DFT results

V15Al [Pm-3m, No. 221], v_V^{0} center (site 3 of 4), Al-rich environment, 32 atoms per supercell by DFT (PBEsol) → energy of formation 2.78 eV
La2Y3ScTe6 [P-1, No. 2], Sc_Y^{0} center (site 2 of 2), relative to the pure elements, supercell of 36 atoms by r²SCAN+SOC (remark: doubtful: it includes the strain energy of another functional's geometry) → energy of formation 0.59 eV
IrRhCuSi [F-43m], neutral Cu-on-Rh antisite, 32-atom cell, from the pure elements by DFT (PBEsol) → energy of formation 0.84 eV
Ba2ZnIn3Ga4 [P-4m2, No. 115], V_In^{0} center (4-fold site), relative to the pure elements, supercell of 30 atoms by TM (remark: doubtful: it includes the strain energy of another functional's geometry) → energy of formation 1.47 eV
GeSi4O10 [F222, No. 22], V_O^{0} center (site 2 of 3), relative to the pure elements, supercell of 30 atoms by MACE-MPA-0 (machine-learned potential) → energy of formation 6.21 eV
In8Te2Se3S3, V_Te^{0} center (site 2 of 2) in a sheet, relative to the pure elements, supercell of 32 atoms by DFT (r2SCAN) → energy of formation 1.76 eV
CrAs2 [Pnn2, No. 34], Cr_As^{0} center, As-rich environment, 36 atoms per supercell by DFT (r2SCAN) (remark: doubtful: it includes the strain energy of another functional's geometry) → energy of formation 4.06 eV
CaCuO2 [Cmmm], neutral Cu vacancy (4-fold site), 32-atom cell, from the pure elements by PET-OMat-S (machine-learned potential) → energy of formation -0.16 eV
Zr2Ir3In2 [R-3m, No. 166], V_Zr^{0} center, relative to the pure elements, supercell of 28 atoms by hybrid DFT (HSE06) (remark: doubtful: it includes the strain energy of another functional's geometry) → energy of formation 4.82 eV
La2Pd2Cu [Immm, No. 71], V_La^{0} center, relative to the pure elements, supercell of 40 atoms by hybrid DFT (HSE06) (remark: doubtful: it includes the strain energy of another functional's geometry) → energy of formation 1.66 eV
Sc3NiAl5 [P31m, No. 157], Ar_i^{0} center, relative to the pure elements, supercell of 27 atoms by DFT (r2SCAN) → energy of formation 6.72 eV
Hf10In3Sb3 [P-62m], neutral C interstitial, 32-atom cell, from the pure elements by MACE-MPA-0 (machine-learned potential) → energy of formation -2.09 eV
Ga5AlP2Sb4 [P1, No. 1], V_Ga^{0} center (site 1 of 3), relative to the pure elements, supercell of 24 atoms by SCAN (remark: doubtful: it includes the strain energy of another functional's geometry) → energy of formation 2.55 eV
Ga5AlN2P4 [Cm, No. 8], V_N^{0} center (site 1 of 2), relative to the pure elements, supercell of 36 atoms by hybrid DFT (HSE06) (remark: doubtful: it includes the strain energy of another functional's geometry) → energy of formation 2.22 eV
Sc2GeSe [R-3m], neutral Ge vacancy, 28-atom cell, from the pure elements by DFT (PBEsol) → energy of formation 1.91 eV
TiPtS4 [P-3m1, No. 164], V_S^{0} center (site 1 of 4), relative to the pure elements, supercell of 36 atoms by r²SCAN+D3(BJ) → energy of formation 2.43 eV